We ran HSE on the magnesium–potassium complex (Mg_Si–K_i) in α-quartz silicon dioxide (charge 0, spin 1/2, about C1 symmetry, nucleus: K with 9 O at 2.43 to 3.07 Å and 1 Mg at 2.78 Å, part of the defect, 4.28 Å from the atom with the most spin) (remark: HSE06, which gave the structure, may spread the hole too far; the isotropic part lacks core polarization) and found that its ³⁹K Axx (principal hyperfine value of smallest magnitude) is 1.36 MHz, its second-largest-magnitude principal hyperfine constant of ³⁹K is 1.39 MHz and its largest-magnitude principal value of the ³⁹K hyperfine tensor is 3.91 MHz.